First-principles data

Within rev-vdW-DF2, SiF* on Si/Ti-terminated Ti5Si3(0001) (surface cell area 1.44 nm²) (remark: not checked against measurements; a forced packing, past saturation; the program warned about an electronic state) is found to have an average formation energy per adsorbate at a coverage of 15.3 nm⁻², relative to gas-phase HF, SiH4 and H2 of -1.14 eV.